Calculated properties

Compound & Symmetry & System & Theory & Remark & Result \\
\hline
amorphous SiO$_{2}$ on single-layer MoS$_{2}$ & - & Si atom (bonded to 3 O at 1.65 to 1.66 Å and 1 Si at 2.42 Å; 1.4 Å from the defect's centre; 3.3 Å into the amorphous SiO2 from the interface) at an O vacancy (charge 0; 2.7 Å into the amorphous SiO2 from the interface) in a stack & r²SCAN ΔSCF on HSE06+D3(BJ) geometries & atoms' shifts narrowly missed their lab check; one small model of the interface; the frozen core made Si's shifts 12% too large in test molecules & ΔBE(Si 2p) vs. the interior mean of defect-free amorphous SiO$_{2}$ -0.76 eV \\
SiO$_{2}$/Si(001) stack (structure 3) & - & Si atom (bonded to 2 O at 1.65 Å, 1 B at 1.98 Å and 1 Si at 2.41 Å; bonded to the added B; 0.5 Å into the amorphous SiO2 from the interface) at a Si dangling bond (backed by three Si, a centre of the Pb family) with B in place of the Si (charge 0; 1.2 Å into the Si from the interface) in a stack & HSE06 ΔSCF & atoms' shifts narrowly missed their lab check; one small model of the interface; the frozen core made Si's shifts 12% too large in test molecules; includes this model's interface dipole & Si 2p core-level shift relative to the mean binding energy inside defect-free Si 1.80 eV \\
4H-SiC & P6$_{3}$mc, no. 186 & complex of vanadium at the silicon position and a native carbon interstitial, 4H polytype, charge +3, on the Si site with 4 C at 1.88 to 1.89 Å, atom: Si with 4 C at 1.83 to 2.31 Å and 1 V at 2.55 Å, 2.6 Å from the defect & r²SCAN ΔSCF & such values missed their lab check; the frozen core may make Si's shifts 10 to 20% too large & Si 2p core-level shift relative to the same site in the perfect crystal 1.89 eV; ΔE$_{B}$(Si 2p) relative to the perfect-crystal Si site average 1.91 eV; initial-state Si 2p binding-energy shift with respect to the corresponding site in the pristine crystal 2.07 eV; ΔE$_{B}$(Si 2p) due to final-state effects (vs. the same site in the pristine host) -0.18 eV \\
SiO$_{2}$ on the (0001) and (000-1) surfaces of 4H-SiC & - & Si atom (bonded to 4 C at 1.79 to 1.90 Å; bonded to the added C; 5.8 Å into the 4H-SiC from the interface at the Si face (0001) of 4H-SiC) at interstitial C (charge 0; spin moment 2 μB; 6.8 Å into the 4H-SiC from the interface at the Si face (0001) of 4H-SiC) in a stack & r²SCAN ΔSCF on HSE06 geometries & atoms' shifts narrowly missed their lab check; one small model of the interface; the mean of any spin-split line; the frozen core made Si's shifts 12% too large in test molecules & Si 2p XPS peak shift toward higher binding energy relative to the mean line inside defect-free 4H-SiC -0.27 eV \\